Simulation summary

With HISS + transition-state theory with r2SCAN prefactors, we obtain for an interstitial H2 molecule in amorphous In-Ga-Zn oxide (In:Ga:Zn = 2:1:3) (mean over sites beside voids) (remark: a learned potential made the glass; not checked against measurements) a log10 of the lowest-barrier hop rate per second for H2 migration, charge 0, at 100 °C of -1.9, a log10 of the lowest-barrier hop rate per second for H2 migration, charge 0, at 250 °C of 2.2 and a log10 of the lowest-barrier hop rate per second for H2 migration, charge 0, at 400 °C of 4.5. With HSE06 (relaxed in HSE06) + transition-state theory with r2SCAN prefactors, we obtain for interstitial hydrogen in amorphous gallium zinc oxide (Ga:Zn = 1:2) (mean over sites) (remark: a learned potential made the glass; not checked against measurements) a base-10 logarithm of the transition-state-theory rate (per second) of the lowest-barrier proton migration step to another O, q = +1, 100 °C of 5.9, a base-10 logarithm of the transition-state-theory rate (per second) of the lowest-barrier proton migration step to another O, q = +1, 250 °C of 8.0 and a base-10 logarithm of the transition-state-theory rate (per second) of the lowest-barrier proton migration step to another O, q = +1, 400 °C of 9.1. With HSE06 + transition-state theory with r2SCAN prefactors, we obtain for interstitial hydrogen in amorphous indium gallium zinc oxide (In:Ga:Zn = 1:1:4) (mean over sites) (remark: a learned potential made the glass; not checked against measurements) a base-10 logarithm of the transition-state-theory rate (per second) of the lowest-barrier proton migration step to another O, q = +1, 100 °C of 5.8, a base-10 logarithm of the transition-state-theory rate (per second) of the lowest-barrier proton migration step to another O, q = +1, 250 °C of 7.9 and a base-10 logarithm of the transition-state-theory rate (per second) of the lowest-barrier proton migration step to another O, q = +1, 400 °C of 9.1. Calculations on interstitial hydrogen in amorphous indium zinc oxide (In:Zn = 5:1) (mean over sites) with HSE06 + transition-state theory with r2SCAN prefactors (remark: a learned potential made the glass; not checked against measurements; in r2SCAN it would probably ionise first at most sites; a larger cell would probably lower r2SCAN's barrier at some sites) yield a log10(k/s⁻¹) of the lowest-barrier metal-to-metal H hop at 100 °C, q = -1 of 1.8, a log10(k/s⁻¹) of the lowest-barrier metal-to-metal H hop at 250 °C, q = -1 of 5.0 and a log10(k/s⁻¹) of the lowest-barrier metal-to-metal H hop at 400 °C, q = -1 of 6.8.